First-principles data

Sr2RuNbO6 in I4/m, neutral vacancy on the oxygen sublattice (V_O) (4-fold site), 30 atoms per supercell; GGA-PBEsol; average outward breathing displacement of the defect's nearest neighbours: -0.079 Å; maximum atomic displacement in the host lattice: 0.194 Å
wurtzite BeO, neutral vacancy on the oxygen sublattice (V_O), 36 atoms per supercell; GGA-PBEsol; average outward breathing displacement of the defect's nearest neighbours: -0.047 Å; maximum atomic displacement in the host lattice: 0.052 Å
Si2CGe in P3m1, neutral germanium-on-silicon antisite (Ge_Si) (site 1 of 6), 36 atoms per supercell; GGA-PBEsol; average outward breathing displacement of the defect's nearest neighbours: 0.051 Å; maximum atomic displacement in the host lattice: 0.070 Å
Sb2SSeTe in R3m, neutral vacancy on the selenium sublattice (V_Se), 35 atoms per supercell; PBE+D3(BJ); average outward breathing displacement of the defect's nearest neighbours: -0.173 Å; maximum atomic displacement in the host lattice: 0.327 Å
ScInN2 in R-3m, neutral Sc-on-In antisite, 28-atom cell; r²SCAN; average outward breathing displacement of the defect's nearest neighbours: -0.046 Å; maximum atomic displacement in the host lattice: 0.053 Å
TaNbO5 in Pm, neutral vacancy on the oxygen sublattice (V_O) (site 4 of 5), 28 atoms per supercell; GGA-PBEsol; average outward breathing displacement of the defect's nearest neighbours: 0.021 Å; maximum atomic displacement in the host lattice: 0.200 Å
Al6P5As in P3m1, neutral P vacancy (site 2 of 5), 36-atom cell; GGA-PBEsol; average outward breathing displacement of the defect's nearest neighbours: -0.247 Å; maximum atomic displacement in the host lattice: 0.532 Å
FeCoNi in P3m1, neutral Fe vacancy, under +1.5% of biaxial strain in the (0001) plane, 27-atom cell; GGA-PBE; average outward breathing displacement of the defect's nearest neighbours: -0.032 Å; maximum atomic displacement in the host lattice: 0.059 Å
ordered CuAl0.5Ga0.5S2 in I-4, neutral aluminum-on-gallium antisite (Al_Ga), 32 atoms per supercell; r²SCAN; average outward breathing displacement of the defect's nearest neighbours: -0.024 Å; maximum atomic displacement in the host lattice: 0.026 Å
MoWSe4 in P-6m2, neutral W vacancy, 24-atom cell; PBE+D3(BJ); average outward breathing displacement of the defect's nearest neighbours: -0.037 Å; maximum atomic displacement in the host lattice: 0.053 Å
Mg2CdZnTe4 in P1, neutral Mg-on-Zn antisite (site 2 of 2), 32-atom cell; GGA-PBE; average outward breathing displacement of the defect's nearest neighbours: 0.102 Å; maximum atomic displacement in the host lattice: 0.109 Å
ordered In0.5Ga0.25Al0.25Sb in Pm, neutral vacancy on the antimony sublattice (V_Sb) (next to 1 Ga and 3 In), 32 atoms per supercell; GGA-PBE; average outward breathing displacement of the defect's nearest neighbours: -0.285 Å; maximum atomic displacement in the host lattice: 0.926 Å